Computed values

We ran r²SCAN on hexagonal KNbS₂ [No. 194] and found that its modulus of rigidity is 49 GPa and its E-modulus is 121 GPa.
We ran r²SCAN on tetragonal BaSrPd₄Si₄ [No. 123] and found that its modulus of rigidity is 36 GPa and its E-modulus is 91 GPa.
When orthorhombic CsSm₂CuSe₄ [No. 63] is calculated with HSE06 (remark: 4f levels left out), the calculated lowest direct bandgap is 1.74 eV and the calculated electronic band gap Eg with SOC included is 1.59 eV.
We ran r²SCAN on tetragonal Li₄Ho₅Ni₄Ge₆ [No. 127] and found that its modulus of rigidity is 40 GPa and its E-modulus is 105 GPa.
When tetragonal BaBe₂N₂ [No. 140] is calculated with r²SCAN, the modulus of rigidity is 64 GPa and the E-modulus is 159 GPa.
We ran r²SCAN on the (331) surface of pyrochlore La2Hf2O7 [Fd-3m] (remark: may be polar) and found that its surface formation energy is 1.4 J/m^2.
When the (100) facet of monoclinic CdZn₂Sn₃N₆ [No. 7] is calculated with r2SCAN+rVV10, the surface formation energy is 1.8 J/m^2.
We ran r2SCAN+rVV10 on cubic Ba₃PbSe₄ [No. 221] and found that its net magnetic moment μ is 0.0 Bohr magnetons per atom.